First-principles data

## PbSnSSe(010) slab (P21/m, #11), 8.4-Å-thick slab
HSE results
mean distance to the nearest neighbour: 2.688 Å
distance between the film's outermost nuclei: 6.562 Å
shortest distance between two atoms: 2.606 Å

## strontium palladium telluride (SrPdTe) (I41md, #109), (110)-oriented surface, 4.7-Å-thick slab
HSE results
mean distance to the nearest neighbour: 2.771 Å
distance between the film's outermost nuclei: 3.731 Å
shortest distance between two atoms: 2.586 Å

## Pb4Cd2Se5Te(10-10) slab (P-3m1, #164), 7.4-Å-thick slab
HSE results
mean distance to the nearest neighbour: 2.745 Å
distance between the film's outermost nuclei: 8.037 Å
shortest distance between two atoms: 2.588 Å

## tetragonal zircon BiVO4(100) slab, 11.0-Å-thick slab
HSE results
mean distance to the nearest neighbour: 1.794 Å
distance between the film's outermost nuclei: 9.836 Å
shortest distance between two atoms: 1.643 Å

## Mo-Cr compound MoCr2 (P63/mmc, #194), (10-10)-oriented surface, 8.2-Å-thick slab
r²SCAN results
remark: doubtful: the cells may differ in a second way, such as a distortion that only some of them made, so their differences needn't come from the stated change
mean distance to the nearest neighbour: 2.361 Å
distance between the film's outermost nuclei: 6.970 Å
shortest distance between two atoms: 2.021 Å

## La2NiAl4Ge2 (I4/mmm), (101) surface, 16.6 Å film
r²SCAN results
mean distance to the nearest neighbour: 2.650 Å
distance between the film's outermost nuclei: 15.68 Å
shortest distance between two atoms: 2.359 Å

## tantalum molybdenum silicide (Ta3MoSi2) (Fmm2, #42), (110)-oriented surface, 8.7-Å-thick slab
r²SCAN results
mean distance to the nearest neighbour: 2.566 Å
distance between the film's outermost nuclei: 7.166 Å
shortest distance between two atoms: 2.504 Å

## Sc-Pd-Ga compound ScPd7Ga2 (I4/mmm, #139), (100)-oriented surface, 6.0-Å-thick slab
r²SCAN results
mean distance to the nearest neighbour: 2.550 Å
distance between the film's outermost nuclei: 4.136 Å
shortest distance between two atoms: 2.478 Å

## SrSnF6 (Fm-3m), (001) surface, 17.5 Å film
HSE results
mean distance to the nearest neighbour: 2.018 Å
distance between the film's outermost nuclei: 17.13 Å
shortest distance between two atoms: 1.905 Å

## D019 MoIr3(0001) slab, 8.7-Å-thick slab
r²SCAN results
mean distance to the nearest neighbour: 2.637 Å
distance between the film's outermost nuclei: 6.479 Å
shortest distance between two atoms: 2.617 Å

## GaAl4As2Sb3(100) slab (I-4m2, #119), 4.2-Å-thick slab
HSE results
mean distance to the nearest neighbour: 2.508 Å
distance between the film's outermost nuclei: 3.402 Å
shortest distance between two atoms: 2.389 Å

## zirconium nickel antimonide (Zr2Ni2Sb), (100)-oriented slab, thickness ≈ 10 Å, indices referred to the ordered cell, Cu substituted for the outermost Ni
GGA-PBEsol results
mean distance to the nearest neighbour: 2.558 Å
height between the outermost atoms: 8.727 Å
distance from a replaced site to the nearest atom of the rest of the film: 2.437 Å

## Sc-Pt-Al compound ScPt4Al3 (R-3m, #166), (11-20)-oriented surface, 4.3-Å-thick slab
r²SCAN results
mean distance to the nearest neighbour: 2.511 Å
distance between the film's outermost nuclei: 2.449 Å
shortest distance between two atoms: 2.458 Å

## yttrium tungsten nitride (YWN3) (C2/c, #15), (001)-oriented surface, 8.7-Å-thick slab
r²SCAN results
mean distance to the nearest neighbour: 1.926 Å
distance between the film's outermost nuclei: 7.790 Å
shortest distance between two atoms: 1.783 Å

## Ta-Pd-Zn compound TaPd5Zn4 (P4/mmm, #123), (110)-oriented surface, 8.0-Å-thick slab
r²SCAN results
mean distance to the nearest neighbour: 2.624 Å
distance between the film's outermost nuclei: 6.256 Å
shortest distance between two atoms: 2.578 Å

## Y3Si (Pnma), (010) surface, 13.6 Å film
r²SCAN results
mean distance to the nearest neighbour: 2.921 Å
distance between the film's outermost nuclei: 12.49 Å
shortest distance between two atoms: 2.862 Å